{"formula": "Si", "case": "Coᵢ–B_Si center, charge 0, spin 1, about C3v symmetry, nucleus: Si with 4 Si at 2.35 to 2.37 Å, 4.63 Å from the atom with the most spin, mean of 3 alike", "xc": "PBEsol on HSE06 geometries", "atomic spin population (Voronoi partitioning) [electrons]": 0.015}
{"formula": "4H-SiC", "case": "Vac_C–P_Si center, 4H polytype, charge +2, spin 1/2, on the quasi-cubic site of C and the quasi-cubic site of Si, about C3v symmetry, nucleus: Si with 4 C at 1.87 to 1.88 Å, 5.16 Å from the atom with the most spin", "xc": "hybrid DFT (HSE06)", "atomic spin population (Voronoi partitioning) [electrons]": 0.005, "atomic s spin population ρ_s (PAW sphere) [electrons]": 0.004}
{"formula": "alpha-quartz SiO₂", "case": "Zr_Si, charge -1, spin 1/2, about C2 symmetry, nucleus: Si with 4 O at 1.60 to 1.62 Å, 4.96 Å from the atom with the most spin, mean of 2 alike", "xc": "DD-PBE0 on HSE06 geometries", "remark": "a lower, rearranged state exists", "atomic spin population (Voronoi partitioning) [electrons]": 0.001}
{"formula": "monoclinic HfO₂", "case": "Hᵢ–Fᵢ center, charge +1, spin 1/2, about C1 symmetry, nucleus: Hf with 7 O at 2.07 to 2.20 Å, 2.17 Å from the atom with the most spin", "xc": "r²SCAN on HSE06 geometries", "atomic spin population (Voronoi partitioning) [electrons]": -0.015}